## amorphous SiO2 with 4.1 OH per nm², reaction O-[C4H12NSi]* + Ta(NMe2)5 → O-Ta(NMe2)4* + [C4H12NSi]NMe2 (Ta(NMe2)5 = pentakis(dimethylamido)tantalum) at a full inhibitor layer of bis(dimethylamino)dimethylsilane (bound by SiMe2(NMe2)2 + H* → SiC4H12N* + C2H7N; 2.1 per nm²), less one molecule per cell,, 1.45 nm² cell, gas at 10 Pa
transition-state theory on ωB97M-V//r2SCAN+rVV10 results
remark: not checked against measurements; from a constrained structure, not a true saddle; one patch of a glass that a learned potential made; the reference layer relaxed to a lower form; the slab has a lower form; with estimated vibrations
log10 of the rate constant of the reaction from the adsorbed state in s⁻¹ (250 °C): -1.2